Q: What does DFT-PBEsol give for monoclinic ordered Mg₀.₅Cd₀.₂₅Zn₀.₂₅O [Cm] ((001) biaxial strain, ε = +0.5%)?
A: The static relative permittivity is 8.3.

Task: estimate the r2SCAN+D3(BJ)-ATM result for CsSbCl6 [R-3].
Answer: static relative permittivity 5.4

Task: estimate the r2SCAN+D3(BJ)-ATM result for orthorhombic BaO₄IBr [Aea2].
Answer: static relative permittivity 7.0

Task: estimate the DFT-r2SCAN result for orthorhombic Rb₂K₃LiO₂Te [Pmm2] (remark: doubtful).
Answer: static relative permittivity 7.2

Task: estimate the DFT-PBEsol result for Al3InS6 [Cm] (+1% biaxial strain in the (001) plane).
Answer: static relative permittivity 7.2

Task: estimate the r2SCAN+D4 result for cubic MgSiF₆ [Fm-3m].
Answer: static relative permittivity 4.1

Q: What does DFT-PBEsol give for cubic Cs₂LiTlCl₆ [Fm-3m] ((001) biaxial strain, ε = +0.5%)?
A: The static relative permittivity is 14.9.

Q: What does DFT-PBEsol give for Ca3Zn3Bi2SbH3 [R3] (remark: doubtful)?
A: The static relative permittivity is 25.2.

Task: estimate the DFT-r2SCAN result for wolframite-type GaNbO₄.
Answer: static relative permittivity 24.9

Q: What does DFT-PBEsol give for monoclinic Cs₂LaBiSe₄ [P2/m]?
A: The static relative permittivity is 23.8.

Task: estimate the DFT-r2SCAN result for tetragonal GeO₂ [I4₁/amd].
Answer: static relative permittivity 10.8
Experimentally, GeO2 (phase not stated) has a static permittivity of 7.44 (in the basal plane, 298 K, infrared).

Q: What does DFT-PBEsol give for chalcopyrite ZnGeP₂ (+2.25% shear, axes [100] and [001]) (remark: doubtful)?
A: The static relative permittivity is 13.9.
When unstrained ZnGeP2 (chalcopyrite, I-42d) is measured, the static permittivity is 11.48.

Task: estimate the DFT-r2SCAN result for tetragonal Ga₂SSe₂ [I4₁md].
Answer: static relative permittivity 7.7

Q: What does DFT-r2SCAN give for orthorhombic ordered Cs₀.₂₅K₀.₂₅Rb₀.₅BrF [Amm2]?
A: The static relative permittivity is 11.3.

Task: estimate the DFT-PBEsol result for tetragonal GeS₂ [P4₁2₁2].
Answer: static relative permittivity 10.6

Q: What does DFT-r2SCAN give for CaBiBO4 [C2/m]?
A: The static relative permittivity is 19.9.

Q: What does DFT-PBEsol give for monoclinic ordered Cs₀.₄Li₀.₆I [C2/m] (at 8 GPa)?
A: The static relative permittivity is 7.8.

Q: What does DFT-r2SCAN give for monoclinic Li₂LaYSe₄ [P2/m]?
A: The static relative permittivity is 23.6.

Q: What does DFT-PBEsol give for trigonal Ca₂SrO₃ [P-3m1]?
A: The static relative permittivity is 16.9.

Q: What does DFT-PBEsol give for antifluorite Mg₂C ((001) biaxial strain, ε = +1.5%) (remark: doubtful)?
A: The static relative permittivity is 18.1.

Task: estimate the DFT-PBEsol result for monoclinic ordered CdGe₀.₅Si₀.₅AsP [C2] (remark: doubtful).
Answer: static relative permittivity 16.0

Q: What does DFT-PBEsol give for monoclinic ordered BeZn₂SeTe₁.₅S₀.₅ [Cm] (remark: doubtful)?
A: The static relative permittivity is 10.0.

Q: What does DFT-r2SCAN give for triclinic Sr₄HfGe₃O₁₂ [P-1] (with the lattice vectors of Ca₄HfGe₃O₁₂)?
A: The static relative permittivity is 17.6.

Task: estimate the r2SCAN+D3(BJ)-ATM result for monoclinic K₂TiCl₂I₄ [C2/m] (remark: doubtful).
Answer: static relative permittivity 12.1

Q: What does DFT-PBEsol give for tetragonal ZnSiSb₂ [I-42d] (remark: doubtful)?
A: The static relative permittivity is 18.2.

Task: estimate the DFT-PBEsol result for rhombohedral Na₂LiWO₃F₃ [R3].
Answer: static relative permittivity 7.7

Task: estimate the DFT-PBEsol result for trigonal Cs₂PdF₆ [P-3m1] (at 5 GPa).
Answer: static relative permittivity 5.3

Q: What does DFT-PBEsol give for rhombohedral CaLa₂TiO₆ [R3]?
A: The static relative permittivity is 32.6.

Q: What does DFT-PBEsol give for SrTiO3 [R-3]?
A: The static relative permittivity is 17.3.
Experiment gives SrTiO3 (Pm-3m) a static permittivity of 310 (300 K, at 10-1000 GHz).

Q: What does DFT-r2SCAN give for monoclinic Rb₂TiF₄Cl₂ [C2/m]?
A: The static relative permittivity is 7.2.

Q: What does r2SCAN+D3(BJ) give for cubic ordered Rb₀.₇₅K₀.₂₅H [Pm-3m]?
A: The static relative permittivity is 7.7.

Task: estimate the DFT-PBEsol result for Ba5SrSSe3Te2 [Cm].
Answer: static relative permittivity 14.2